- single-layer WSe2 with an amorphous HfO2 overlayer, W atom (bonded to 1 H at 2.03 Å and 5 Se at 2.49 to 2.53 Å; bonded to the added H; 3.1 Å into the monolayer WSe2 from the other interface) at a Se vacancy with added 2 H (charge +2; 1.3 Å into the monolayer WSe2 from the interface) in a stack: r2SCAN ΔSCF on HSE06+D3(BJ) geometries (remark: atoms' shifts narrowly missed their lab check; one small model of the interface) W 4f CLS referenced to the mean line inside the monolayer WSe2 without the defect 0.69 eV
- m-HfO2(010) clad between W(110) electrode layers, W atom (bonded to 1 O at 2.17 Å and 10 W at 2.71 to 3.22 Å; bonded to the added O; 2.2 Å into the electrode from the electrode's outer plane) at interstitial O (2.5 Å into the electrode from the electrode's outer plane) in a stack: LAK ΔSCF on r2SCAN geometries (remark: atoms' shifts narrowly missed their lab check; one small model of the interface) W 4f binding energy shift with respect to the same atom without the defect 0.35 eV
- orthorhombic Hf0.5Zr0.5O2 sandwiched between W(001) electrodes with 6.0 additional O atoms/nm², W atom (bonded to 2 O at 2.08 to 2.09 Å and 7 W at 2.66 to 3.47 Å; 2.8 Å from the defect's centre; in the electrode's outer plane that the polarization points towards) at F on O's site (2.4 Å into the orthorhombic Hf0.5Zr0.5O2 from the electrode's outer plane that the polarization points towards) in a stack: PBEsol ΔSCF on r2SCAN geometries (remark: atoms' shifts narrowly missed their lab check; one small model of the interface; the stack has a lower, rebuilt form) W 4f binding energy shift with respect to the same atom without the defect -0.14 eV, W 4f chemical shift due to initial-state effects, relative to the same atom in the defect-free system -0.12 eV, final-state term of ΔE_B(W 4f) relative to the same atom in the defect-free model -0.02 eV